tetragonal SrLa4Te5 (I4/mmm) was studied in MACE-MPA-0 (machine-learned potential), where its G_VRH equals 23.37 GPa, its isotropic Young's modulus in the Voigt–Reuss–Hill (VRH) scheme equals 60.60 GPa, its elastic stiffness coefficient c11 equals 80.64 GPa, its elastic stiffness coefficient c12 equals 57.36 GPa, its elastic stiffness coefficient c13 equals 10.93 GPa and its elastic stiffness coefficient c33 equals 127.0 GPa.